First-principles data

## α-cristobalite SiO2(101) surface with 4.9 single silanol groups per nm², band of the Si-O stretch of OH bonded to Si (the lower in wavenumber of 2 such; one mode per cell) at the reacting site before the step O-Hf(C5H5)(NMe2)2* → O-HfH(C5H5)(NMe2)* + MeN=CH2 (earlier: HfCp(NMe2)3 binds at O-H and loses NMe2 as HNMe2), 1.6 nm² supercell
GGA-PBEsol results
remark: not checked against measurements; rough, from few k-points
infrared intensity (per cell, summed over both in-plane directions): 150 km/mol